Simulation summary

According to DFT (PBEsol), BiTaNbGe2Sb (space group Imm2, orthorhombic) has a mean distance from Ta to its 9 nearest neighbours of 2.845 Å.